Computed values

According to PET-OMat-S (machine-learned potential), ZnMnMgN<sub>3</sub> (Cc) (+1.2% isotropic strain within the (100) plane) has an energy relative to the unstrained cell of 2.446 meV/atom and a mean in-plane stress, positive in tension of 2.757 GPa.
According to revTPSS, tetragonal Cs2LiAsBr6 (P4/mmm) (remark: doubtful: it includes the strain energy of another functional's geometry) has an energy of formation of -1.29 eV/atom.